Computed values

monoclinic Sr4Ca4Sn3Ge (Pm, monoclinic); DFT (PBEsol); mean interatomic distance between tin and its 9 nearest neighbouring atoms: 3.393 Å; mean interatomic distance between germanium and its 9 nearest neighbouring atoms: 3.340 Å